Q: What does DFT-r2SCAN give for Th3TlN (space group Pm-3m)?
A: The formation energy is -0.8 eV/atom.

Experimentally, HgWO4 (C2/c) has a formation enthalpy of -937 kJ/mol (298 K).
Task: estimate the r2SCANh result for tetragonal HgWO4 (space group P-421m, no. 113).
Answer: formation energy -1.5 eV/atom